Simulation summary

InV2O5 (Cmcm), (100) surface, ending in InV2O5 over InV2O5 by r2SCAN => work function Φ 4.16 eV
SrMnCuGe2 (#119), (103)-oriented surface, Mn termination above Ge by r2SCAN => work function Φ 3.43 eV
Mg2CrRh5B2 (#127), (100)-oriented surface, B termination above Rh by r2SCAN => work function Φ 4.95 eV
SnVO2 (R-3m), (01-12) surface, ending in O over SnV by r2SCAN => work function Φ 3.79 eV
Cu2ZnGeTe3S (#8), (110)-oriented surface, a half layer of Te termination above Cu by r²SCAN+rVV10 => work function Φ 5.27 eV
tetragonal LaC2 (#139), (110)-oriented surface, LaC2 termination above LaC2 by r2SCAN => work function Φ 2.20 eV
HfCoGa (#189), (11-20)-oriented surface, 2 Ga termination above 3 Co by r2SCAN => work function Φ 4.31 eV
Cu2MnAl Heusler alloy, (111)-oriented surface, a half layer of Cu termination above Mn by r2SCAN => work function Φ 3.92 eV
LaNiBi (#216), (111)-oriented surface, La termination above Ni by r2SCAN => work function Φ 2.40 eV
Sr2YbReO6 (Fm-3m), (111) surface, ending in SrO3 over Re by r2SCAN => work function Φ 2.67 eV
SrIr (#63), (110)-oriented surface, Sr termination above Ir by r2SCAN => work function Φ 2.24 eV
HfTe (#129), (001)-oriented surface, Te termination above Hf by r²SCAN+rVV10 => work function Φ 3.50 eV